formula & space group & theory & ε(0) \\
\hline
ZnSiN2 (zinc silicon nitride) & No. 26 & HSE06 & 9.0 \\